Formula & Symmetry & Theory & Theoretical bandgap energy [eV] \\
\hline
cubic ordered Sn₀.₇₅Si₀.₂₅C & P-43m & HSE06@PBE & 2.37 \\